Li₂RuSb₂ in Cmcm, #63, (010)-oriented surface, 21.0 Å film by LDA → density of states within about 0.2 eV of the Fermi level 0.420 states/eV per atom
LiFe6Si3Ge in R3m by PW91 (remark: doubtful: it includes the strain energy of another functional's geometry) → energy of mixing from LiFe6Ge4 and LiFe6Si4 in the R-3m structure 1.361 meV/atom
Ba₂CaMoO₆ in I4/m, #87, V(Mo)⁰ center, 40-atom cell by B3LYP (remark: doubtful) → computed widest gap near the Fermi level 1.785 eV
PbSn in F4̄3m, #216, V(Sn)⁰ center, 32-atom cell by RPBE (remark: doubtful) → density of states within about 0.4 eV of the Fermi level 0.454 states/eV per atom